DFT results

Formula  Symmetry  System  Method  Result  expt.
In3BAs2Sb2  P1  Ge substituting for In (site 1 of 3), 1 in 12  SevenNet-l3i5 (machine-learned potential)  ΔE_sub 0.42 eV  -
AlTa2Zr2C3  P3m1  Al(Ta)^× center (site 4 of 4), 48-atom host supercell  r²SCAN  average outward displacement of the defect's nearest neighbors -0.027 Å; greatest distance moved by any host atom 0.060 Å  -
AlGa3N4  P3m1  -  DFT-LDA  calculated largest energy gap near the Fermi level 2.434 eV; calculated energy gap between occupied and unoccupied states 2.434 eV  Al0.25Ga0.75N (alloy): optical gap 4.2 eV (film, nanostructure, 10 K, approximate absorption edge, waveguide layer in GaN quantum dot heterostructure, photoluminescence excitation)
FeHf4  I4/m  (100) facet, film thickness 11.5 Å  HSE  magnetization M 0.12 μB per atom  -